PdNiAg3NaO6 (R3c), temperature: 600, bands: hse06, carriers: electrons, doping: 19; perturbation theory (r2SCAN); ion-clamped dielectric constant passed to AMSET 12.2
scheelite-type YAsO4 (I41/a); r2SCAN meta-GGA; κ_ph,a (300 K, r2SCAN BTE) 12.92 W m-1 K-1; phonon thermal conductivity along b at 300 K from r²SCAN Boltzmann transport calculations 12.92 W m-1 K-1; c-axis lattice thermal conductivity at 300 K from the Boltzmann transport equation with r2SCAN 8.99 W m-1 K-1; phonon MFP at 50% of cumulative κ_L at 300 K from the Boltzmann transport equation with r2SCAN 29.7 nm; r2SCAN-BTE orientationally averaged lattice thermal conductivity at 300 K in the isotopically pure limit 11.62 W m-1 K-1; four-phonon scattering rate of heat-carrying phonons normalized to their total rate at 300 K (Boltzmann equation, r2SCAN functional) 2.8 %
CaHf3N4 (Pm-3m); r2SCAN meta-GGA; formation enthalpy -1.78 eV/atom
Ir2W5B14 (P2_1/m); r2SCAN meta-GGA; ρ_calc 12.27 g cm⁻³; signed distance to the hull of all other phases (positive above) -1 meV atom⁻¹; crystal binding energy relative to isolated atoms 7.05 eV/atom; electronic DOS g(E_F) 0.19 per eV per atom